formula & space group & case & functional & remark & result \\
\hline
ZnPd2Al4 & No. 65 & - & PET-OMat-S (machine-learned potential) & - & Hill shear modulus 37.52 GPa; Young's modulus E in the Hill approximation 101.2 GPa; polycrystalline Poisson's ratio ν (Hill average) 0.349; speed of sound (longitudinal, polycrystalline) 5.299 km s⁻¹; polycrystalline shear wave velocity 2.552 km s⁻¹; Debye temperature (elastic) 339.7 K \\
Sc2SiGeO7 & No. 8 & - & rigid-ion Morse (force field) & - & Hill shear modulus 70.40 GPa; Young's modulus E in the Hill approximation 184.4 GPa; maximum zone-centre phonon frequency ω_max of the modelled cell 1041 cm⁻¹; polycrystalline Poisson's ratio ν (Hill average) 0.310; speed of sound (longitudinal, polycrystalline) 8.235 km s⁻¹; polycrystalline shear wave velocity 4.324 km s⁻¹ \\
ordered Ga0.2Sc0.4Al0.4N & No. 5 & - & HISS & - & B0 190 GPa \\
LaYV2O8 & I-4m2 & - & GGA-PBEsol & - & ΔHf -3.11 eV/atom \\
MgHg2Zn3Te6 & No. 156 & - & GGA-PBEsol & - & C13 27.55 GPa; C33 83.37 GPa; C44 13.44 GPa; polycrystalline Poisson's ratio ν (Hill average) 0.332; speed of sound (longitudinal, polycrystalline) 3.259 km s⁻¹; polycrystalline shear wave velocity 1.635 km s⁻¹ \\
K3CuC4N4 & No. 161 & - & AM05 & - & V/N 19.6 Å3/atom \\
chi-WCo3 & - & -3% strain along the [0001] axis, no transverse cell relaxation & HSE & - & net magnetic moment μ 0.61 μB per atom \\
LaO2 & No. 12 & - & rSCAN & doubtful: it includes the strain energy of another functional's geometry & total-energy difference E − E_Immm -81.33 meV/atom \\
PtAu4 & No. 87 & - & EAM (force field) & - & V/N 17.4 Å3/atom \\
ZnHfO3 & No. 161 & +1.5% strain along the [1-100] axis, no transverse cell relaxation & r²SCAN & - & mean nearest-neighbour distance 2.005 Å; minimum first-shell distance around Zn 1.988 Å; maximum first-shell bond length around zinc 1.999 Å \\
ordered In0.5Ga1.5Te5 & No. 8 & - & PET-MAD-S 1.6+D3(BJ) (machine-learned potential) & - & Hill shear modulus 11.31 GPa; Young's modulus E in the Hill approximation 28.16 GPa; maximum zone-centre phonon frequency ω_max of the modelled cell 247.4 cm⁻¹; polycrystalline Poisson's ratio ν (Hill average) 0.245 \\
CsHF & No. 12 & [100] axis strained uniaxially by +1.5% & GGA-PBEsol & - & static k value 7.0 \\
BaAuSn2Ge & No. 107 & - & SevenNet-l3i5 (machine-learned potential) & - & C44 9.83 GPa; maximum zone-centre phonon frequency ω_max of the modelled cell 150.5 cm⁻¹; mixing enthalpy with respect to I4mm BaAuSn3 and I4mm BaAuGe3 5.205 meV/atom; polycrystalline Poisson's ratio ν (Hill average) 0.420; speed of sound (longitudinal, polycrystalline) 2.792 km s⁻¹; polycrystalline shear wave velocity 1.035 km s⁻¹ \\
Bi2S3 & C2/c & - & PET-OMat-S+D3(BJ) (machine-learned potential) & - & maximum zone-centre phonon frequency ω_max of the modelled cell 296.3 cm⁻¹ \\
WRu & No. 2 & - & HSE & - & average DOS within approximately ±0.4 eV of the Fermi level 0.551 states/eV per atom \\
PbSi3Ge4 & No. 160 & - & GGA-PBEsol & - & C33 117.0 GPa; C44 29.24 GPa; polycrystalline Poisson's ratio ν (Hill average) 0.286; speed of sound (longitudinal, polycrystalline) 4.543 km s⁻¹; polycrystalline shear wave velocity 2.487 km s⁻¹; Debye temperature (elastic) 288.3 K \\
YTiPt4Al2 & No. 187 & - & r²SCAN & - & ΔHf -1.14 eV/atom \\
AgAuNi10 & No. 12 & - & r²SCAN & doubtful & V/N 11.7 Å3/atom \\
Mg3Pd6Ag2Au & No. 12 & under biaxial strain of +0.8% in the (001) plane & SevenNet-l3i5 (machine-learned potential) & without LO-TO splitting & maximum zone-center phonon frequency (no LO-TO splitting) 237 cm⁻¹ \\
rutile MoO2 & P42/mnm & - & MS2 & - & average DOS within approximately ±0.2 eV of the Fermi level 0.175 states/eV per atom; spin polarization near the Fermi level 99.79 %; largest atomic spin magnetic moment 1.822 μB \\
AlFBrI & No. 160 & - & rVV10 & - & lowest optical phonon frequency at Γ (imaginary shown as negative) -186.0 cm⁻¹ \\
NaInGeO4 & No. 82 & - & r²SCAN+rVV10 & doubtful & harmonic average of the effective mass of holes over crystal directions 4.671 m_e \\
TiVN & P4/mmm & on the lattice of TiTaN & PBEsol+DMFT & - & largest paramagnetic-state d-shell local moment at long times 0.878 μB; largest instantaneous d-shell magnetic moment 2.236 μB; mass enhancement m*/m 1.793 \\
TiGe3O8 & No. 115 & - & r²SCAN & - & maximum zone-centre phonon frequency ω_max of the modelled cell 1098 cm⁻¹ \\
VCuAs & No. 129 & - & N12 & - & average DOS within approximately ±0.4 eV of the Fermi level 0.568 states/eV per atom; Hill shear modulus 32.32 GPa; Young's modulus E in the Hill approximation 90.08 GPa; C11 188.2 GPa; C12 121.5 GPa; C13 90.09 GPa \\
Co3Al & No. 225 & - & GGA-PBEsol & - & lowest optical phonon frequency at Γ (imaginary shown as negative) 240.8 cm⁻¹ \\
Sn3S3Se2Te & No. 156 & - & rVV10 & - & crystallographic density Dx 5.271 g/cm³; mean nearest-neighbour distance 2.808 Å; a 3.783 Å; cell length c 18.75 Å; ⟨dNN⟩ (Sn site, 6-fold coordination) 2.888 Å \\
Ca2Cu2PAs & P-6m2 & -0.8% uniaxial strain along [1-100] & GGA-PBEsol & without LO-TO splitting & maximum zone-center phonon frequency (no LO-TO splitting) 288 cm⁻¹ \\
PbSi2CGe2 & P3m1 & - & HSE & - & computed band gap Eg 0.00 eV \\
ordered Mg0.2Cd0.4Zn0.4Te & No. 160 & - & r²SCAN0 & - & computed minimum direct band gap 2.830 eV \\
Nb2Pd & No. 140 & -2.4% biaxial strain parallel to (001), zero out-of-plane strain & HSE & - & lowest optical phonon frequency at Γ (imaginary shown as negative) 78.05 cm⁻¹ \\
GeBi2S2Te2 & No. 160 & - & revTPSS & doubtful: it includes the strain energy of another functional's geometry & ΔHf -0.26 eV/atom \\